Calculated properties

a-InGaZnO (In:Ga:Zn = 3:2:1), O atom (neighbours In at 2.02 Å (which has 4 O), In at 2.09 Å (5 O), In at 2.16 Å (5 O); 2.61 Å from the defect) at an O vacancy (charge 0; the missing O was bonded to 1 In, 1 Ga and 1 Zn; nearest metals Zn at 1.6 Å, Ga at 1.6 Å, In at 2.2 Å, Ga at 3.2 Å and Ga at 3.7 Å) | r2SCAN (remark: not checked against measurements; a learned potential made the glass; with the core hole its sign may differ) | initial-state O 1s binding-energy shift (relative to its element's mean in the defect-free film) 0.10 eV | initial-state O 1s binding-energy shift (relative to the same atom without the defect) 0.43 eV
a-InZnO (In:Zn = 2:1), O atom (bonded to 2 In and 1 Zn; 2.86 Å from the defect) at an O vacancy (charge 0; the missing O was bonded to 3 In and 1 Zn; nearest metals In at 1.6 Å, Zn at 1.8 Å, In at 2.0 Å, In at 2.9 Å and In at 3.7 Å) | r2SCAN (remark: not checked against measurements; a learned potential made the glass; includes a lasting rearrangement of the glass; with the core hole its sign may differ) | initial-state O 1s binding-energy shift (relative to its element's mean in the defect-free film) 0.18 eV | initial-state O 1s binding-energy shift (relative to the same atom without the defect) 0.34 eV
a-GaZnO (Ga:Zn = 1:2), O atom (bonded to 3 Ga; 3.01 Å from the defect) at an O vacancy (charge +2; the missing O was bonded to 2 Ga and 2 Zn; nearest metals Zn at 2.1 Å, Ga at 2.5 Å, Ga at 2.6 Å, Ga at 2.6 Å and Zn at 2.7 Å) | r2SCAN (remark: not checked against measurements; a learned potential made the glass; without the cell's charged background, about 0.2 eV higher per unit of positive charge; with the core hole its sign may differ) | initial-state O 1s binding-energy shift (relative to its element's mean in the defect-free film) 0.09 eV | initial-state O 1s binding-energy shift (relative to the same atom without the defect) 0.00 eV
a-InZnO (In:Zn = 5:1), O atom (bonded to 4 In; 2.80 Å from the defect) at interstitial H (charge +1; as a hydroxyl; nearest metals Zn at 2.4 Å, In at 2.6 Å, In at 2.7 Å, In at 2.8 Å and Zn at 2.8 Å) | r2SCAN (remark: not checked against measurements; a learned potential made the glass; without the cell's charged background, about 0.2 eV higher per unit of positive charge; with the core hole its sign may differ) | initial-state O 1s binding-energy shift (relative to its element's mean in the defect-free film) 0.05 eV | initial-state O 1s binding-energy shift (relative to the same atom without the defect) 0.02 eV
amorphous InGaZnO$_{4}$, O atom (bonded to 3 In; 3.06 Å from the defect) at interstitial H (charge -1; as H on metal; nearest metals In at 1.8 Å, In at 2.2 Å, Zn at 2.4 Å, Ga at 3.1 Å and Ga at 3.3 Å) | r2SCAN (remark: not checked against measurements; a learned potential made the glass; usually not the lowest form at this charge; includes a lasting rearrangement of the glass; without the cell's charged background, about 0.2 eV higher per unit of positive charge; with the core hole its sign may differ) | initial-state O 1s binding-energy shift (relative to its element's mean in the defect-free film) -0.89 eV | initial-state O 1s binding-energy shift (relative to the same atom without the defect) -0.01 eV
amorphous Ga$_{2}$O$_{3}$, O atom (bonded to 3 Ga; 2.64 Å from the defect) at an O vacancy (charge +2; the missing O was bonded to 3 Ga; nearest metals Ga at 1.6 Å, Ga at 2.5 Å, Ga at 2.7 Å, Ga at 3.2 Å and Ga at 3.3 Å) | r2SCAN (remark: not checked against measurements; a learned potential made the glass; without the cell's charged background, about 0.2 eV higher per unit of positive charge; with the core hole its sign may differ) | initial-state O 1s binding-energy shift (relative to its element's mean in the defect-free film) 0.51 eV | initial-state O 1s binding-energy shift (relative to the same atom without the defect) 0.79 eV
a-InGaO (In:Ga = 1:1), O atom (bonded to 1 In and 2 Ga; 2.89 Å from the defect) at an O vacancy holding one H (charge -1; as H on metal; the missing O was bonded to 3 In and 1 Ga; nearest metals Ga at 1.5 Å, In at 2.4 Å, In at 2.4 Å, In at 2.5 Å and Ga at 3.6 Å) | r2SCAN (remark: not checked against measurements; a learned potential made the glass; it may ionize in a larger cell; metals trap two of the electrons, and in HSE06 such forms are almost never as stable as charge +1; without the cell's charged background, about 0.2 eV higher per unit of positive charge; with the core hole its sign may differ) | initial-state O 1s binding-energy shift (relative to its element's mean in the defect-free film) 0.55 eV | initial-state O 1s binding-energy shift (relative to the same atom without the defect) -0.10 eV
a-GaZnO (Ga:Zn = 1:5), O atom (bonded to 1 Ga and 2 Zn; 3.77 Å from the defect) at an O vacancy holding one H (charge -1; as H on metal; the missing O was bonded to 1 Ga and 3 Zn; nearest metals Ga at 1.6 Å, Zn at 1.8 Å, Zn at 2.1 Å, Zn at 2.7 Å and Ga at 3.2 Å) | r2SCAN (remark: not checked against measurements; a learned potential made the glass; metals trap two of the electrons, and in HSE06 such forms are almost never as stable as charge +1; without the cell's charged background, about 0.2 eV higher per unit of positive charge; with the core hole its sign may differ) | initial-state O 1s binding-energy shift (relative to its element's mean in the defect-free film) -0.05 eV | initial-state O 1s binding-energy shift (relative to the same atom without the defect) 0.11 eV